{"compound": "hafnium nickel ruthenium antimonide Hf2NiRuSb2", "space_group": "No. 122", "method": "HSE06", "computed band-gap energy [eV]": 0.76}
{"compound": "mercury zinc beryllium selenide Hg4Zn3BeSe8", "space_group": "No. 5", "method": "r2SCAN+rVV10", "calculated density [g/cc]": 6.93, "formation energy with respect to competing phases [meV per atom]": 26, "cohesive energy per atom [eV atom⁻¹]": 2.62}